First-principles data

mBEEF gives Mg2ZnSTe2 [Imm2] a directional harmonic mean hole mass ⟨1/m_h*⟩⁻¹ of 0.461 m0.
PBEsol predicts that bismuth scandium aluminum oxide (Bi₂ScAlO₆) [R3̄, rhombohedral] has a directional harmonic mean hole mass ⟨1/m_h*⟩⁻¹ of 1.317 m0, a shear modulus (VRH average) of 77.69 GPa, an E_Hill of 193.3 GPa, an elastic modulus C11 of 259.6 GPa and an elastic modulus C12 of 96.02 GPa.
TASK gives ordered Ba₀.₅Sr₀.₅CaOTe [P3m1, trigonal] a directional harmonic mean hole mass ⟨1/m_h*⟩⁻¹ of 0.908 m0.
r²SCAN gives ordered CuIn₀.₅Ga₀.₅O₂ [C2/m, monoclinic] (remark: doubtful) a directional harmonic mean hole mass ⟨1/m_h*⟩⁻¹ of 2.951 m0.
PBEsol predicts that ordered AgAl₀.₅Ga₀.₅S₁.₅Te₀.₅ [P1, triclinic] has a directional harmonic mean hole mass ⟨1/m_h*⟩⁻¹ of 0.353 m0, a shear modulus (VRH average) of 18.94 GPa, an E_Hill of 51.50 GPa, a maximum zone-centre vibrational frequency of the computational cell of 415.6 1/cm, an excess enthalpy over a mechanical mixture of C2 Ag₂Al₂S₃Te and C2 Ag₂Ga₂S₃Te of 0.762 meV per atom and a Voigt-Reuss-Hill Poisson ratio ν_VRH of 0.359.
r2SCAN+SOC gives K₂MnCl₄Br₂ [I4/mmm, tetragonal] a directional harmonic mean hole mass ⟨1/m_h*⟩⁻¹ of 1.373 m0, a largest on-site spin moment of 3.132 μB and a magnitude of the largest atomic orbital magnetic moment of 0.004 μB.
r2SCAN+D3(BJ) predicts that Al₄SeS₃H₄ [P1, triclinic] (remark: doubtful) has a directional harmonic mean hole mass ⟨1/m_h*⟩⁻¹ of 2.638 m0.
r2SCAN-L predicts that cesium potassium thallium fluoride (CsK₂TlF₄) [Cm, monoclinic] has a directional harmonic mean hole mass ⟨1/m_h*⟩⁻¹ of 0.837 m0 and an excess enthalpy over a mechanical mixture of R3m Cs₃TlF₄ and R3m K₃TlF₄ of 38.54 meV per atom.
PBEsol gives ZnGa2STeSe2 [P1] a directional harmonic mean hole mass ⟨1/m_h*⟩⁻¹ of 0.273 m0, a shear modulus (VRH average) of 24.99 GPa, an E_Hill of 62.36 GPa, a maximum zone-centre vibrational frequency of the computational cell of 321.5 1/cm, an excess enthalpy over a mechanical mixture of P1 ZnGa₂SSe₃ and P1 ZnGa₂STe₃ of 6.594 meV per atom and a Voigt-Reuss-Hill Poisson ratio ν_VRH of 0.248.
LDA gives AlPOTe₃ [P1, triclinic] (remark: doubtful) a directional harmonic mean hole mass ⟨1/m_h*⟩⁻¹ of 1.115 m0.
r²SCAN predicts that BaPdTe₂O₆ [C2/c, monoclinic] has a directional harmonic mean hole mass ⟨1/m_h*⟩⁻¹ of 1.790 m0.
r²SCAN gives ordered Mg₀.₇₅Hg₀.₂₅O [Cmmm, orthorhombic] (remark: doubtful) a directional harmonic mean hole mass ⟨1/m_h*⟩⁻¹ of 1.121 m0.
PBEsol gives NaAlS2 [P-3m1] (remark: doubtful) a directional harmonic mean hole mass ⟨1/m_h*⟩⁻¹ of 0.736 m0.
PBEsol predicts that cesium copper gold oxide (Cs₂CuAuO₄) [Amm2, orthorhombic] has a directional harmonic mean hole mass ⟨1/m_h*⟩⁻¹ of 1.974 m0, a shear modulus (VRH average) of 11.71 GPa, an E_Hill of 31.29 GPa, a Voigt-Reuss-Hill Poisson ratio ν_VRH of 0.336 and a polycrystalline P-wave velocity of 2.977 km s⁻¹.
r²SCAN gives cesium copper selenide (CsCu₃Se₂) [P3̄m1, trigonal] a directional harmonic mean hole mass ⟨1/m_h*⟩⁻¹ of 0.616 m0.
r2SCAN+rVV10 gives CdSnGeO₂Br₂ [Cm, monoclinic] a directional harmonic mean hole mass ⟨1/m_h*⟩⁻¹ of 1.176 m0 and a maximum zone-centre vibrational frequency of the computational cell of 521.0 1/cm.
r2SCAN+rVV10 gives Pb₂TeBrCl [C2/m, monoclinic] a directional harmonic mean hole mass ⟨1/m_h*⟩⁻¹ of 0.897 m0, a maximum zone-centre vibrational frequency of the computational cell of 162.2 1/cm and an excess enthalpy over a mechanical mixture of R3̄m Pb₂TeBr₂ and R3̄m Pb₂TeCl₂ of 1.760 meV per atom.
PBEsol predicts that La3AsO6 [R-3] has a directional harmonic mean hole mass ⟨1/m_h*⟩⁻¹ of 2.597 m0, a shear modulus (VRH average) of 38.57 GPa, an E_Hill of 104.7 GPa, an elastic modulus C11 of 199.0 GPa, an elastic modulus C12 of 93.22 GPa and an elastic modulus C13 of 102.2 GPa.
PBEsol+D3(BJ) predicts that ordered ZnS₀.₅Se₀.₂₅Te₀.₂₅ [Amm2, orthorhombic] has a directional harmonic mean hole mass ⟨1/m_h*⟩⁻¹ of 0.284 m0, a shear modulus (VRH average) of 25.65 GPa, an E_Hill of 69.39 GPa, a Voigt-Reuss-Hill Poisson ratio ν_VRH of 0.353 and a polycrystalline P-wave velocity of 4.668 km s⁻¹.
BEEF-vdW gives In₂Ga₃BP₆ [Pmm2, orthorhombic] a directional harmonic mean hole mass ⟨1/m_h*⟩⁻¹ of 0.247 m0.
PBEsol gives lithium antimonide (Li₃Sb) [Immm, orthorhombic] (remark: doubtful) a directional harmonic mean hole mass ⟨1/m_h*⟩⁻¹ of 0.276 m0.
HSE06 predicts that yttrium indium aluminum nitride (YInAl₂N₄) [I4̄, tetragonal] (remark: doubtful) has a directional harmonic mean hole mass ⟨1/m_h*⟩⁻¹ of 1.275 m0.
SCAN+rVV10 gives lithium zinc bismuth fluoride (LiZnBiF₆) [P3, trigonal] a directional harmonic mean hole mass ⟨1/m_h*⟩⁻¹ of 2.330 m0.
PBEsol predicts that copper indium rhodium oxide (Cu₃In₂RhO₆) [C2/m, monoclinic] has a directional harmonic mean hole mass ⟨1/m_h*⟩⁻¹ of 1.186 m0, a shear modulus (VRH average) of 38.94 GPa, an E_Hill of 107.4 GPa, a maximum zone-centre vibrational frequency of the computational cell of 667.1 1/cm, an excess enthalpy over a mechanical mixture of R3̄m CuRhO₂ and R3̄m CuInO₂ of -6.449 meV per atom and a Voigt-Reuss-Hill Poisson ratio ν_VRH of 0.379.